Computed values

When interstitial H in a non-crystalline In-Ga-Sn mixed oxide (In:Ga:Sn = 4:1:1 by moles of metal) (avg. over sites) is calculated with HISS (remark: a learned potential made the glass; not checked against measurements; in r2SCAN it would probably ionise first at most sites), the smallest activation energy for an elementary H jump between metal cations, charge state -1 is 0.96 eV. When a parallel WSi2N4 bilayer sliding from AbBcBbA BcCaCcB to AbBcBbA CaAbAaC stacking (P = 1 GPa along the layer normal, ABC notation starting at the bottom, uppercase for anion sites) is calculated with rev-vdW-DF2 (remark: not checked against measurements; this method probably binds layers somewhat too strongly), the sliding activation barrier Ea is 15.29 meV per unit cell and the interlayer slip barrier per unit interface area is 2.086 meV/Å^2. We ran r²SCAN+rVV10 on r²SCAN geometries on a single interstitial Ni atom in a-SrTiO3 (charge: +2, configurational average over supercells) (remark: not checked against measurements; a learned potential made the glass) and found that its overall barrier to travel 10 Å from the most stable position is 2.13 eV. When Al-site Ni at the symmetric tilt grain boundary with (112) boundary plane and [1-10] tilt axis in θ-CuAl2 (Al substitutional site, 0.5 Å off the boundary plane, 1 solute/0.83 nm²) is calculated with r²SCAN (remark: not checked against measurements), the segregation energy relative to a substitutional site in bulk CuAl2 (negative = favorable segregation) is -1.05 eV. When the reaction WF6 → WF5* + F* (dissociative adsorption) on monolayer MoS2, with one top S in 16 missing (1.40 nm² simulation cell) is calculated with r²SCAN+rVV10, the formed W-S bond length in the final state (FS) is 2.61 angstrom and the formed F-Mo bond length in the final state (FS) is 2.13 angstrom. We ran HSE06+D3(BJ)//r²SCAN+rVV10 on a 4-atom Nb cluster on bare Si(100), with buckled dimers (p(2×2)) (lowest form found, unreacted with the surface) (remark: the same calculation in r2SCAN+rVV10 missed its lab check; an atom lies within the surface; the intact adatom is only metastable; the flat form isn't level) and found that its binding energy per atom relative to isolated adatoms (positive = bound) is 0.74 eV. When a Zn atom (bonded to 4 O; 3.63 Å from the defect) at interstitial H (charge -1; as H on metal; nearest metals In at 1.8 Å, In at 1.9 Å, In at 3.0 Å, In at 3.5 Å and Zn at 3.6 Å) in amorphous In-Zn oxide (In:Zn = 5:1) is calculated with r²SCAN (remark: such values missed their lab check; a learned potential made the glass; usually not the lowest form at this charge; the sign means little, as η is near 1), the ⁶⁷Zn quadrupolar coupling constant C_Q is -14.6 MHz and the η (EFG) is 0.99. When a substitutional magnesium atom in diamond (C) (spin-polarized, total moment 3 μB at charge state +1 and 2 μB at charge state 0) is calculated with HISS (remark: such values missed their lab check), the Franck–Condon energy EFC in final charge state +1, from the ground-state geometry of initial charge state 0 is 0.19 eV, the mean number of phonons emitted (Huang–Rhys factor) on relaxing in charge state +1 from the charge 0 geometry is 2.7, the effective phonon energy ħΩ in charge state +1, along the +1/0 configuration coordinate is 72 meV, the Franck–Condon energy EFC in final charge state 0, from the ground-state geometry of initial charge state +1 is 0.21 eV, the mean number of phonons emitted (Huang–Rhys factor) on relaxing in charge state 0 from the charge +1 geometry is 2.7 and the effective phonon energy ħΩ in charge state 0, along the +1/0 configuration coordinate is 80 meV. We ran rev-vdW-DF2//r²SCAN+rVV10 on N2H4/β-Si3N4(0001) (clean surface) (adsorbed without dissociation, 0.67/nm²) (remark: not checked against measurements; the surface is metastable, as it has a lower form) and found that its electronic adsorption energy ΔE_ads, exothermic negative is -2.84 eV. When gaseous Re(C8H7)(CO)3 (C8H7 has SMILES C1=Cc2ccc[c-]2C1) (from the P-1 crystal, 2 f.u. per primitive cell) is calculated with rev-vdW-DF2, the permanent electric dipole moment (μ) is 5.62 D, the lowest harmonic vibrational frequency is 6 cm-1 and the mean bond length ⟨d(Re–C)⟩ is 2.173 angstrom. We ran GGA-PBEsol on migration of the platinum interstitial in zinc blende ZnS (path: the lowest for long-range travel, charge 0) (remark: not checked against measurements) and found that its lowest principal component of the activation elastic dipole tensor, transition state minus the orientation average of the ground state (positive if the crystal expands) is -5.6 eV, its middle principal value of the elastic dipole difference between the transition state and the orientational average of the ground state, positive for expansion is -2.1 eV and its maximum eigenvalue of the elastic dipole difference P_saddle − ⟨Pgs⟩, with ⟨ ⟩ the average over orientations (positive = expansive) is 3.2 eV. We ran TASK on Zn on Si's site near the interface of amorphous SiO2 on amorphous InGaZnO4 (0.8 Å into the amorphous SiO2 from interface 2, at a site bonded to 4 O) (remark: one site in one model; includes a wider rearrangement of the stack; involves a charge at which the stack's own anions bond to each other; not converged with the cell's size; the same calculation in HSE06 missed its lab check) and found that its U_eff (q = -1) is 0.26 eV. When randomly placed S atoms on Rh sites in Rh in Fm-3m (2.9 per 100 lattice sites) is calculated with LDA on PBEsol geometries (remark: not fully relaxed), the density of states at the Fermi level is 1.2 states/(eV atom). When the hydrogen-oxygen pair (H_i–O_i) in bixbyite In2O3 in #206 (spin-polarized, total moment 1 μB at charge state 0 and 0 μB at charge state -1) is calculated with HISS (remark: one charge is never the lowest (negative U); the host also self-traps holes; such values missed their lab check), the photoluminescence linewidth at 0 K for recombination of a valence-band hole with the defect in charge state -1 is 0.44 eV. When the beryllium-tin pair (Be_Ga–Sn_Ga) in beta-Ga2O3 in #12 (charge 0, on the Ga site with 4 O at 1.84 to 1.87 Å and the Ga site with 6 O at 1.94 to 2.08 Å, atom: Be with 4 O at 1.62 to 1.91 Å, part of the defect) is calculated with r²SCAN ΔSCF (remark: such values missed their lab check, which had only other elements; functionals differ on Be's initial-state shifts), the initial-state contribution to the Be 1s core-level shift relative to substitutional Be on the Ga site in charge state -1 is 0.26 eV and the final-state screening term in ΔEB(Be 1s) relative to Be_Ga(q = -1) is 0.07 eV. When P3̅m1 HfS2 with Ta at 6.2×10²⁰ cm⁻³ on 4.17% of Hf sites (bulk layered crystal, periodic neutral dopants, undoped r2SCAN+rVV10 lattice, site symmetry -3m, no SOC) is calculated with LAK on r²SCAN+rVV10 geometries (remark: not checked against measurements; another form is close in energy, and other methods may prefer it; other states lie between the host-like edges), the calculated doping-induced change in the separation of the host-like conduction and valence band edges is -0.035 eV. We ran r²SCAN molecular dynamics on the As recoil in AlAs in #216 (PKA bonded to 4 Al, 144-atom supercell, T = 0 K, recoil about 3° off [111] and 68° from the direction to a bonded neighbor, impact parameter 2.1 Å with the Al atom 4.2 Å ahead, single trajectory at a PKA energy of 14.3 eV) and found that its PKA displacement at t = 675.8 fs is 3.87 angstrom and its PKA displacement at t = 1011.81 fs is 4.07 angstrom. When the aqueous oxidation of the Si-Si bond of SiF3-SiH2CH3 (a cluster model of carbon-doped silicon) by HO2⁻ (stepwise oxidation mechanism, 3 additional explicit waters, etchant concentration 1 mol/L) is calculated with ωB97M-V/SMD//B3LYP-D4 (remark: this method missed its lab check; no saddle was found, so a constrained structure stands in for it), the relative Gibbs energy of TS1 (Si-O formation, 25 °C, separated reactants taken as zero) is 19.4 kJ mol⁻¹. We ran r²SCAN on an In atom (bonded to 6 O; to 5 O without the defect; 2.93 Å from the defect) at an O vacancy (charge +2; the missing O was bonded to 2 In, 1 Ga and 1 Zn; nearest metals In at 1.9 Å, Ga at 2.0 Å, In at 2.6 Å, In at 2.9 Å and Zn at 3.2 Å) in amorphous indium gallium zinc oxide with an atomic ratio of In:Ga:Zn = 3:1:2 (remark: not checked against measurements; a learned potential made the glass; includes a lasting rearrangement of the glass; without the cell's charged background, about 0.2 eV higher per unit of positive charge; with the core hole its sign may differ) and found that its initial-state chemical shift of the In 1s binding energy from its mean in the defect-free film is 0.35 eV and its In 1s binding energy shift in the initial-state approximation, relative to the same atom without the defect is 0.06 eV. When the reaction N-TaCl4* + H → N-TaCl3* + HCl (ligand's removal by a hydrogen atom; following N-H* + TaCl5 → N-TaCl4* + HCl; the grafted Ta is bonded to one N of the surface) on θ-TaN(0001), with a full layer of NH in the places of the next N (0.89 nm² cell) is calculated with r²SCAN+rVV10 (remark: its electronic state is in doubt; other bonds change too), the zero-point energy correction to the reaction energy from the separated reactants to the separated products is 0.16 eV. We ran TASK on an O vacancy in the interfacial region between Al2O3 and the As-terminated In0.5Ga0.5As(001) substrate (3.6 Å into the amorphous Al2O3 from interface 2, the lower As-terminated (001) face of In0.5Ga0.5As against Al2O3, at a site bonded to 3 Al) (remark: one site in one model; one charge is only metastable; includes a wider rearrangement of the stack; not converged with the cell's size; a lower structure may be missing; the same calculation in HSE06 missed its lab check) and found that its Et − Ev (+2/0), In0.5Ga0.5As is 0.92 eV. When Si substituting for Ir at the coincidence interface of IrAl(110) with O-terminated α-quartz SiO2(0001) (one solute atom per 1.27 nm², matched at 10:6 surface cells, rotated by 0°, SiO2 strained by 1.4% and -0.6%) is calculated with GGA-PBEsol (remark: the same calculation in r2SCAN missed its lab check; an idealized interface, with no sites tried inside the SiO2; the partner has distorted; a lower, rearranged form isn't counted; the conductor would break within itself first; the fracture surfaces are metastable; the bare oxygen-rich face may have a lower form), the Rice-Wang ΔW_sep per solute, solute retained on the cleaved IrAl surface (< 0 embrittling) is 1.11 eV. We ran r²SCAN on interstitial nitrogen in rock salt TaC (most stable configuration on the diffusion path) (remark: not checked against measurements) and found that its relaxation volume is 10.7 Å^3. When the third intermediate in the aqueous cleavage of the Ti-O bond of Ti(OH)3-OSi(OH)3 (a cluster model of a silicate of Ti) by H3PO4 (3 further explicit waters, etchant at 1 mol/L, a path on which the metal first binds the new group; at this point: with the bond whole and a new group other than water on the metal) is calculated with B3LYP-D4/C-PCM, the d(Ti–O) for the bond to the leaving group is 2.091 angstrom. We ran LAK on r²SCAN geometries on an O atom (bonded to 3 Ga at 1.83 to 1.96 Å) in amorphous indium gallium zinc oxide with an atomic ratio of In:Ga:Zn = 1:4:1 (non-defective cell, melt-quench realization 4) (remark: such values missed their lab check; a learned potential made the glass) and found that its C_Q(¹⁷O) is 6.09 MHz. We ran r²SCAN on scandium diffusion via vacancies in OsAl in #221 (starting from Sc_Os + V_Os, lowest-energy pair with Sc moved to the Al site) and found that its net atomic charge of Sc from Bader analysis, lowest-energy state is 1.50 e, its magnetic moment of Sc in the lowest-energy state is 0 μB, its defect-induced volume change upon relaxation, lowest-energy state is 7.3 Å^3, its shortest Sc-Os distance in the lowest-energy state is 2.63 angstrom and its shortest Sc-Al distance in the lowest-energy state is 2.82 angstrom. We ran HSE on interstitial O near the interface of Si2N2O on Si(001) (0.3 Å into the Si from interface 2, bonded to 2 Si at charge 0, bonded to 2 Si at charge -2) (remark: one site in one model; one charge is only metastable; its rebonding leaves an atom further out short of a bond; the defect moves or rebonds away from this site; this method missed its lab check) and found that its thermodynamic transition level ε(0/-1) relative to the Si valence band maximum is 2.54 eV, its (0/-1) charge transition level below the CBM of Si is -1.41 eV, its ε(0/-1) − E_VBM, a-Si2N2O is 4.32 eV and its CTL (0/-1) depth below the a-Si2N2O CBM is 0.69 eV. We ran PBEsol on r²SCAN+rVV10 geometries on (001)-oriented polar orthorhombic Hf0.5Zr0.5O2 (space group Pca2_1) between short-circuited tantalum-terminated TaN(111) electrodes (8 cation planes thick, ordered alloy, rock-salt TaN strained to fit the film, abrupt single-domain model, polarization counted from cubic fluorite, with 1/2 N added for each outermost cation at its top interface) (remark: not checked against measurements; an electrode reconstructed) and found that its difference in electron barrier height averaged over both contacts (upward minus downward polarisation) is -0.39 eV and its energy of the up-polarized state relative to the down-polarized state is 0.53 J m-2. We ran r²SCAN on r²SCAN+rVV10 geometries on intact adsorbed SiMe3Cl on TiO2(101) (anatase, clean surface) (surface concentration Γ = 0.86 nm⁻²) (remark: at best metastable, as a reacted form is lower) and found that its ΔVL on adsorption with respect to the adsorbate-free substrate is -0.80 eV. When the NH3-assisted aqueous hydrolysis of the Si-Si bond of Si(OH)2-Si on a cage edge, in a ten-atom silicon cluster model capped with H mimicking a (100) face (microsolvated by 3 extra waters, 1 mol/L etchant, associative route) is calculated with PBE0-D3(BJ)/SMD//B3LYP-D4 (remark: this method missed its lab check), the reactant-complex free energy at 25 °C, referenced to the free reactants is -2.3 kJ mol⁻¹, the activation free energy ΔG‡ from the isolated reactants to TS1 at 25 °C (H transfer with formation of the Si-O bond) is 42.6 kJ mol⁻¹, the free energy of intermediate 1 (adduct) at 25 °C with respect to the separated reactants is 33.2 kJ mol⁻¹, the Gibbs free energy of TS2 (Si–Si bond cleavage) relative to the separated reactants at 25 °C is 35.5 kJ mol⁻¹, the second-intermediate free energy referenced to the free reactants (bond broken, entering group bonded to the centre, 25 °C) is 5.7 kJ mol⁻¹ and the TS3 free energy referenced to the free reactants (H transfer, 25 °C) is 15.1 kJ mol⁻¹. We ran r²SCAN on osmium at the nitrogen position in TiAlN2 in #141 (atomically ordered alloy) and found that its Os Bader charge is -2.00 e, its magnetic moment on the Os atom is 0 μB, its relaxation volume is 20.0 Å^3, its d_min(Os-Al) is 2.20 angstrom, its d_min(Os-N) is 2.21 angstrom and its d_min(Os-Ti) is 2.23 angstrom. We ran r²SCAN on HSE06 geometries on Si on Hf's site next to Si on Hf's site in HfSiO4 in I41/amd (charge +2, spin 1, about C1 symmetry, nucleus: Hf with 8 O at 2.08 to 2.33 Å, 4.01 Å from the atom with the most spin) (remark: the isotropic part lacks core polarization) and found that its A_iso(¹⁷⁷Hf) is -8.50 MHz and its ¹⁷⁷Hf dipolar HFC A_dip (A∥ = A_iso + 2A_dip) is -0.26 MHz.